Calculated properties

amorphous Si₃N₄ with 4.3×10¹⁴ cm⁻² NH₂ and 4.3×10¹⁴ cm⁻² NH, reaction N-H* + MoO2Br2 → N-MoOBr2(OH)*, 1.16 nm² slab cell, gas phase at 10 Pa by transition-state theory on r2SCAN+rVV10 (remark: this method missed its lab check on sticking probabilities; a lower path may exist; its edge-sharing tetrahedra may be unusually reactive; one patch of a glass that a learned potential made; the slab has a lower form; with estimated vibrations) -> log10(ν / s⁻¹) of the reaction out of the adsorbed state at 250 °C 12.5, log10 k_fwd (k_fwd in s⁻¹, adsorbed reactant) at 250 °C 5.0
clean Ru(0001) surface, reaction [C2H5S]* + Hf(NMe2)4 → NMe2* + [C2H5S]Hf(NMe2)3 (Hf(NMe2)4 = tetrakis(dimethylamido)hafnium) at a full inhibitor layer of ethanethiol (bound by EtSH → C2H5S* + ½ H2; 6.3 per nm²), less one molecule per cell,, 1.57 nm² slab cell, gas phase at 10 Pa by transition-state theory on r2SCAN+rVV10 (remark: not checked against measurements; from a constrained structure, not a true saddle; with estimated vibrations) -> log10(ν / s⁻¹) of the reaction out of the adsorbed state at 250 °C 8.6, log10 k_fwd (k_fwd in s⁻¹, adsorbed reactant) at 250 °C -21.8